Calculated properties

- FeCoNi2 (space group Imm2, no. 44), lattice parameters set to RuCoNi2 values: PBEsol density of states within about 0.2 eV of the Fermi level 1.035 states/eV per atom, mean Fermi velocity 2.788 10⁵ m/s, spin polarisation near the Fermi level -69.02 %, largest spin moment on one atom 2.629 μB
- CrP (space group Cmcm, no. 63): LDA (VWN) density of states within about 0.2 eV of the Fermi level 0.960 states/eV per atom, mean Fermi velocity 2.419 10⁵ m/s
- MgFeSn2O6 (space group R3, no. 146): optB86b-vdW density of states within about 0.2 eV of the Fermi level 0.510 states/eV per atom, spin polarisation near the Fermi level -97.40 %, largest spin moment on one atom 3.590 μB
- ZrAgGa (space group P6_3/mmc, no. 194), lattice parameters set to ZrCuGa values: HISS+SOC density of states within about 0.2 eV of the Fermi level 0.525 states/eV per atom
- Zr4N5 (space group C2/m, no. 12): r2SCAN density of states within about 0.2 eV of the Fermi level 0.211 states/eV per atom
- γ-Cu3Sn (space group Fm-3m), at 16 GPa: LDA density of states within about 0.2 eV of the Fermi level 0.195 states/eV per atom, mean Fermi velocity 13.01 10⁵ m/s
- Ba2IrCuAl4 (space group Amm2), +2.4% biaxial strain in the (100) plane: MS-PBEl density of states within about 0.2 eV of the Fermi level 0.549 states/eV per atom
- PtCuSn6 (space group R-3), on the lattice of PtAgSn6: PBEsol density of states within about 0.2 eV of the Fermi level 0.464 states/eV per atom
- RbIn2TiCl6 (space group R3, no. 146), under biaxial strain of -0.75% in the (0001) plane: AM05 density of states within about 0.2 eV of the Fermi level 0.679 states/eV per atom, spin polarisation near the Fermi level 100 %, largest spin moment on one atom 0.958 μB
- Hf6InBi (space group Pm-3, no. 200), lattice parameters set to Ti6InBi values: r2SCAN density of states within about 0.2 eV of the Fermi level 0.966 states/eV per atom
- Au (space group Fm-3m), +1.5% biaxial strain in the (111) plane: MVS density of states within about 0.2 eV of the Fermi level 0.258 states/eV per atom, mean Fermi velocity 14.83 10⁵ m/s
- ScCo3B2 (space group P6/mmm, no. 191), shear strain of +2.25% between the [11-20] and [0001] directions: PBEsol density of states within about 0.2 eV of the Fermi level 0.521 states/eV per atom, energy relative to the unstrained cell 2.537 meV/atom, shear stress 3.610 GPa
- MnRu (space group Imma): PBEsol density of states within about 0.2 eV of the Fermi level 1.023 states/eV per atom, mean Fermi velocity 3.323 10⁵ m/s, spin polarisation near the Fermi level 27.34 %, largest spin moment on one atom 2.450 μB
- Tl2IrBr5 (space group P4/mmm, no. 123): r2SCAN (remark: doubtful: the cells may be in different spin or electronic states, so their differences needn't come from the stated change) density of states within about 0.2 eV of the Fermi level 0.604 states/eV per atom
- Ge3SSe3Te2 (space group P3m1, no. 156): LDA density of states within about 0.2 eV of the Fermi level 0.488 states/eV per atom
- Sr2PtHg (space group R3m, no. 160): PBEsol density of states within about 0.2 eV of the Fermi level 0.592 states/eV per atom
- Fe5Sn (space group Cmmm, no. 65): r2SCAN density of states within about 0.2 eV of the Fermi level 0.622 states/eV per atom, spin polarisation near the Fermi level -46.66 %, largest spin moment on one atom 2.775 μB
- La2Ni2SnSiAs2 (space group P4mm), -1% biaxial strain in the (001) plane: LDA density of states within about 0.2 eV of the Fermi level 0.596 states/eV per atom
- WMo5 (space group P-3m1, no. 164): HSE06 (remark: doubtful: the k-mesh, or the interpolation on it, may be too coarse) density of states within about 0.2 eV of the Fermi level 0.349 states/eV per atom
- HfMn2As2 (space group I4/mmm, no. 139), under biaxial strain of -1% in the (110) plane: PBEsol density of states within about 0.2 eV of the Fermi level 0.774 states/eV per atom, energy relative to the unstrained cell 2.228 meV/atom, mean in-plane stress, positive in tension -2.518 GPa
- ZrPt7 (space group Fm-3m): v2-sregTM density of states within about 0.2 eV of the Fermi level 0.994 states/eV per atom
- Na4SrCO (space group P-6m2, no. 187): r2SCAN+rVV10 density of states within about 0.2 eV of the Fermi level 0.265 states/eV per atom
- CoNiAgCu (space group Pmm2, no. 25), +1% uniaxial deformation along [001]: TM density of states within about 0.2 eV of the Fermi level 0.772 states/eV per atom, mean Fermi velocity 3.381 10⁵ m/s, spin polarisation near the Fermi level -49.89 %, largest spin moment on one atom 1.803 μB
- Ge3Si3C4 (space group Imm2, no. 44): GFN1-xTB (tight binding) density of states within about 0.2 eV of the Fermi level 0.130 states/eV per atom
- VPt3 (space group P6_3/mmc, no. 194), nonmagnetic calculation: LDA density of states within about 0.2 eV of the Fermi level 1.234 states/eV per atom
- UNI, sheet: PBEsol (remark: doubtful) density of states within about 0.2 eV of the Fermi level 1.369 states/eV per atom, spin polarisation near the Fermi level 99.73 %, largest spin moment on one atom 1.517 μB
- purple plague (AuAl2) (space group Fm-3m), +2% biaxial strain in the (111) plane, other dimensions held: HSE06 density of states within about 0.2 eV of the Fermi level 0.264 states/eV per atom, mean Fermi velocity 12.62 10⁵ m/s
- VSnGe (space group P3112): r2SCAN density of states within about 0.2 eV of the Fermi level 0.512 states/eV per atom, spin polarisation near the Fermi level 21.95 %, largest spin moment on one atom 0.844 μB
- MgRh4Ga3 (space group R-3m, no. 166), at p = 8 GPa: PBEsol density of states within about 0.2 eV of the Fermi level 0.181 states/eV per atom
- SmPt2Zn2 (space group P4/mmm, no. 123): HSE06 density of states within about 0.2 eV of the Fermi level 0.754 states/eV per atom, spin polarisation near the Fermi level 55.27 %, largest spin moment on one atom 5.196 μB
- Pd5NiGe4 (space group Pm, no. 6): HSE06 density of states within about 0.2 eV of the Fermi level 0.145 states/eV per atom
- Ba2Au3Pb4As (space group P-4m2, no. 115), lattice parameters set to Ba2Au3Sn4As values: vdW-DF-cx density of states within about 0.2 eV of the Fermi level 0.398 states/eV per atom